First-principles data

[GW (G0W0 from HSE06)] orthorhombic In2O2ClBr [Pmm2, #25]: calculated band gap E_g = 4.5 eV
[revTPSS] cubic WSi [P213, #198]: calculated band gap E_g = 0.0 eV
[r2SCAN+rVV10] CoPtZrSi2 [F222]: electronic density of states near the Fermi level (within about 0.4 eV) = 0.553 states/eV per atom
[SevenNet-l3i5 (machine-learned potential)] tetragonal Hf3NbO8 [P-4m2, #115] (remark: without LO-TO splitting): ω_max(Γ) = 658 cm⁻¹
[DFT-LDA] orthorhombic Mg3PdAu5Zn3 [Imm2, #44], +0.5% uniaxial strain along [100]: electronic density of states near the Fermi level (within about 0.4 eV) = 0.255 states/eV per atom
[r2SCAN+D3(BJ)] orthorhombic ZrSe3 [Cmcm, #63], at 4.5 GPa: electronic density of states near the Fermi level (within about 0.2 eV) = 0.084 states/eV per atom
[GGA-PBEsol] Sn3Cd3STe5 [Cm], on the lattice of Sn3Ge3STe5: mean nearest-neighbor separation = 2.917 Å, average Cd-site bond length (6 nearest neighbors) = 2.992 Å
[GGA-PBEsol] hexagonal ScI3 [P63/m, #176]: calculated direct gap E_g,dir = 1.552 eV
[GGA-PBEsol] Pd2Ni [I4/mmm], spins ferromagnetic: calculated band gap E_g = 0.0 eV
[HSE] triclinic CaAuF5 [P-1, #2] (remark: without LO-TO splitting): ω_max(Γ) = 626 cm⁻¹
[MACE-MPA-0 (machine-learned potential)] La6Al2NO [Fm-3m]: G_H = 34.16 GPa, VRH-averaged elastic modulus E = 87.35 GPa, C11 = 117.4 GPa, C12 = 39.85 GPa, C44 = 31.40 GPa, Voigt-Reuss-Hill Poisson ratio ν_VRH = 0.278
[r2SCAN+D3(BJ)] SnSeTe [P1] (remark: doubtful: it includes the strain energy of another functional's geometry): formation energy = -0.2 eV/atom
[TM] monoclinic SbAs3Te6 [P21/m, #11], +3.6% biaxial strain in the (001) plane, other dimensions held: hole effective mass (harmonic mean over directions) = 0.621 m₀
[GGA-PBEsol] NiCo2CuSn2 [Immm]: magnetic moment per atom = 0.1 Bohr magnetons per atom
[HSE] orthorhombic TaAu3 [Pmmn, #59]: compression modulus = 196 GPa
[r²SCAN] monoclinic Zr2Ti3Si4 [P21/c, #14]: lattice parameter along the a axis = 6.830 Å, b = 6.819 Å, c = 6.637 Å, calculated density = 4.981 g/cm³, mean nearest-neighbor separation = 2.541 Å, conventional unit cell angle β = 109.0 degrees
[HSE] trigonal Cd3HfRh8 [P3m1, #156]: calculated band gap E_g = 0.0 eV
[r²SCAN] tetragonal Ba4Zr3Se10 [I4/mmm, #139]: CBM effective mass = 0.25 m₀
[DFT-LDA] trigonal Cu5Al3 [P3m1, #156]: formation energy = 0.0 eV/atom
[SevenNet-0 (machine-learned potential)] HfFe2Al [Fm-3m]: average volume per atom = 14 Å^3/atom
[MACE-MPA-0 (machine-learned potential)] monoclinic Cu2CdGeS3Te [Cm, #8] (remark: without LO-TO splitting): ω_max(Γ) = 310 cm⁻¹
[GGA-PBEsol] weberite-type La3NbO7 [Pnma, #62], +2.4% biaxial strain in the (100) plane: static dielectric constant κ = 34
[rMS-RPBEl] Sn2O [P42/mnm]: average volume per atom = 21 Å^3/atom
[GGA-PBEsol] rhombohedral LaTlS2 [R-3m, #166]: CBM effective mass = 0.99 m₀